r2SCAN+rVV10 gives the reaction Si-O + H2 → Si-H + H-O of one molecule with one Si-O bond in densified a-SiO₂ (at one 1.65 Å bond picked for a low transition state, with the attacked Si bonded to 4 O, and the leaving O to 2 Si at an angle of 123° to the bond, in the product) (remark: the glass is a bond-switching model) a Bader charge of the attacked Si of 3.13 e, a Bader charge of the leaving O of -1.46 e, a Bader charge of the molecule's attacking H of -0.66 e and a Bader charge of the transferred H of 0.66 e.
r2SCAN+rVV10 gives the reaction Si-H + HCl → Si-Cl + H2 of one molecule with one Si-H bond in silicon-rich amorphous SiN:H containing 13 at.% hydrogen (modeled as Si₅₂N₅₆H₁₆) (at one 1.48 Å bond picked as typical, with the attacked Si bonded to 1 H and 3 N, and the leaving H to 1 Si, at the transition state) (remark: the glass is a bond-switching model) a Bader charge of the attacked Si of 3.01 e, a Bader charge of the leaving H of -0.30 e, a Bader charge of the molecule's Cl of -0.65 e and a Bader charge of the transferred H of 0.17 e.
r2SCAN+rVV10 gives the reaction Si-O + NH3 → Si-NH2 + H-O of one molecule with one Si-O bond in a-Zn₂SiO₄ (at one 1.63 Å bond picked for a low transition state, with the attacked Si bonded to 4 O, and the leaving O to 1 Si and 2 Zn at angles of 112° and 141° to the bond, before the molecule comes) (remark: a learned potential made the glass) a Bader charge of the attacked Si of 3.22 e and a Bader charge of the leaving O of -1.49 e.
r2SCAN+rVV10 gives the reaction Si-H + H2S → Si-SH + H2 of one molecule with one Si-H bond in amorphous SiC:H with a hydrogen content of 42 at.% (simulation cell Si₄₀C₄₄H₆₀) (at one 1.51 Å bond picked as typical, with the attacked Si bonded to 1 H and 3 C, and the leaving H to 1 Si, in the product) (remark: the glass is a bond-switching model) a Bader charge of the attacked Si of 2.75 e and a Bader charge of the molecule's S of -0.66 e.
r2SCAN+rVV10 gives the reaction Si-O + HCl → Si-Cl + H-O of one molecule with one Si-O bond in B/P co-doped amorphous silica (3 B and 2 P per 14 Si, Si₂₈B₆P₄O₇₅ supercell) (at one 1.61 Å bond picked as typical, with the attacked Si bonded to 4 O, and the leaving O to 2 Si at an angle of 147° to the bond, before the molecule comes) (remark: the glass is a bond-switching model) a Bader charge of the attacked Si of 3.27 e and a Bader charge of the leaving O of -1.64 e.
r2SCAN+rVV10 predicts that the reaction Si-O + H2O → Si-OH + H-O of one molecule with one Si-O bond in amorphous TiSi2O6 (at one 1.66 Å bond picked for a low transition state, with the attacked Si bonded to 4 O, and the leaving O to 1 Si and 1 Ti at an angle of 142° to the bond, before the molecule comes) (remark: a learned potential made the glass) has a Bader charge of the attacked Si of 3.25 e and a Bader charge of the leaving O of -1.36 e.
r2SCAN+rVV10 gives the reaction Si-O + NH3 → Si-NH2 + H-O of one molecule with one Si-O bond in a-Hf₂Si₂O₅N₂ (at one 1.6 Å bond picked as typical, with the attacked Si bonded to 2 O and 2 N, and the leaving O to 1 Si and 2 Hf at angles of 94° and 154° to the bond, at the transition state) (remark: a learned potential made the glass; other bonds change too; the highest of 3 saddles; a higher saddle may lie on the way) a Bader charge of the attacked Si of 3.12 e, a Bader charge of the leaving O of -1.42 e, a Bader charge of the molecule's N of -1.66 e and a Bader charge of the transferred H of 0.64 e.
r2SCAN+rVV10 predicts that the reaction Si-O + H2S → Si-SH + H-O of one molecule with one Si-O bond in amorphous SiO₂ with one OH group per six Si atoms (Si₃₆O₇₅H₆ model) (at one 1.61 Å bond picked as typical, with the attacked Si bonded to 4 O, and the leaving O to 2 Si at an angle of 156° to the bond, with the molecule beside it, before it reacts) (remark: the glass is a bond-switching model) has a Bader charge of the attacked Si of 3.27 e, a Bader charge of the leaving O of -1.64 e, a Bader charge of the molecule's S of 0.09 e and a Bader charge of the transferred H of -0.03 e.
r2SCAN+rVV10 predicts that the reaction Si-CH3 + CH3OH → Si-OCH3 + CH4 of one molecule with one Si-CH3 bond in porous organosilicate glass (SiCOH) with two methyl groups to three Si (modelled as Si27C18O45H54) (at one 1.84 Å bond picked as typical, with the attacked Si bonded to 3 O and 1 C, and the leaving C to 3 H and 1 Si at angles of 109°, 111° and 112° to the bond, before the molecule comes) (remark: the glass is a bond-switching model) has a Bader charge of the attacked Si of 3.15 e and a Bader charge of the leaving C of -0.76 e.
r2SCAN+rVV10 predicts that the reaction Si-O + H2 → Si-H + H-O of one molecule with one Si-O bond in a-ZrSiO₄ (at one 1.64 Å bond picked as typical, with the attacked Si bonded to 4 O, and the leaving O to 2 Si at an angle of 120° to the bond, in the product) (remark: a learned potential made the glass; other bonds change too) has a Bader charge of the attacked Si of 3.10 e, a Bader charge of the leaving O of -1.45 e, a Bader charge of the molecule's attacking H of -0.65 e and a Bader charge of the transferred H of 0.65 e.
r2SCAN+rVV10 gives the reaction Si-N + H2S → Si-SH + H-N of one molecule with one Si-N bond in amorphous SiOCN with 11% H (modelled as Si40O40N18C10H14) (at one 1.81 Å bond picked as typical, with the attacked Si bonded to 2 O and 2 N, and the leaving N to 3 Si at angles of 106° and 127° to the bond, in the product) (remark: the glass is a bond-switching model) a Bader charge of the attacked Si of 3.06 e, a Bader charge of the leaving N of -2.04 e, a Bader charge of the molecule's S of -0.61 e and a Bader charge of the transferred H of 0.46 e.
r2SCAN+rVV10 gives the reaction Si-O + CH3OH → Si-OCH3 + H-O of one molecule with one Si-O bond in amorphous silicon oxycarbide with 9% C and no H (modelled as Si42C10O64) (at one 1.68 Å bond picked for a low product, with the attacked Si bonded to 3 O and 1 C, and the leaving O to 2 Si at an angle of 125° to the bond, in the product) (remark: the glass is a bond-switching model) a Bader charge of the attacked Si of 3.14 e, a Bader charge of the leaving O of -1.49 e, a Bader charge of the molecule's O of -1.40 e and a Bader charge of the transferred H of 0.67 e.
r2SCAN+rVV10 predicts that the reaction Si-N + H2 → Si-H + H-N of one molecule with one Si-N bond in a-SiCN:H (21 at.% H, Si₄₆N₃₂C₂₆H₂₈) (at one 1.81 Å bond picked as typical, with the attacked Si bonded to 3 N and 1 C, and the leaving N to 3 Si at angles of 113° and 121° to the bond, before the molecule comes) (remark: the glass is a bond-switching model) has a Bader charge of the attacked Si of 3.02 e and a Bader charge of the leaving N of -2.28 e.
r2SCAN+rVV10 predicts that the reaction Si-O + HCl → Si-Cl + H-O of one molecule with one Si-O bond in borosilicate glass with a 4:15 molar ratio of boron to silicon (model composition Si₃₀B₈O₇₂) (at one 1.62 Å bond picked as typical, with the attacked Si bonded to 4 O, and the leaving O to 2 Si at an angle of 151° to the bond, before the molecule comes) (remark: the glass is a bond-switching model) has a Bader charge of the attacked Si of 3.26 e and a Bader charge of the leaving O of -1.64 e.
r2SCAN+rVV10 predicts that the reaction Si-H + NH3 → Si-NH2 + H2 of one molecule with one Si-H bond in a-Si:H supercell of composition H₁₂Si₁₀₈ (hydrogen atomic fraction 10%) (at one 1.5 Å bond picked for a low transition state, with the attacked Si bonded to H at 1.50, Si at 2.35, Si at 2.36 and Si at 2.38 Å, and the leaving H to 1 Si, before the molecule comes) (remark: a learned potential made the glass) has a Bader charge of the attacked Si of 0.76 e and a Bader charge of the leaving H of -0.62 e.
r2SCAN+rVV10 gives the reaction Si-O + H2S → Si-SH + H-O of one molecule with one Si-O bond in a-Si₂N₂O (at one 1.63 Å bond picked for a low transition state and for a low product, with the attacked Si bonded to 3 O and 1 N, and the leaving O to 2 Si at an angle of 120° to the bond, with the molecule beside it, before it reacts) (remark: a learned potential made the glass) a Bader charge of the attacked Si of 3.13 e, a Bader charge of the leaving O of -1.65 e, a Bader charge of the molecule's S of -0.12 e and a Bader charge of the transferred H of 0.06 e.